a-InGaZnO₄, Ga atom (bonded to 4 O; 3.50 Å from the defect) at an O vacancy (charge 0; the missing O was bonded to 3 In and 1 Ga; nearest metals In at 1.5 Å, In at 2.1 Å, Ga at 2.5 Å, In at 2.8 Å and Ga at 3.5 Å) by r2SCAN (remark: such values missed their lab check; a learned potential made the glass) -> ⁷¹Ga quadrupolar coupling constant C_Q -8.6 MHz, EFG asymmetry parameter η 0.68